Computed values

| formula | system | functional | remark | result |
|---|---|---|---|---|
| Bi–K co-substituted CaTiO3 perovskite, 1 Bi + 1 K on Ca sites in a 8-f.u. cell | cell relaxed to zero stress, most favorable configuration found, in space group Pm, pseudocubic coordinate system with a ≤ b ≤ c | DFT (PBEsol) | the same calculation in PBEsol on the r2SCAN+rVV10 structure missed its lab check; functionals give different space groups | optical dielectric constant along the a axis 6.17; ε∞ (E ∥ b) 5.94; optical dielectric constant along the c axis 5.61 |
| gas-phase reaction Hf(N(CH3)2)3Cp + SiH3NHSiH3 → Hf(N(SiH3)2)(N(CH3)2)3 + CpH | second reactant: a molecular model of an imide bridge; surface modeled: silicon nitride | transition-state theory with Eckart tunneling on ωB97M-V//ωB97X-D3(BJ) | not checked against measurements | log10(k∞/cm³ molecule⁻¹ s⁻¹) at 300 °C -25.9 |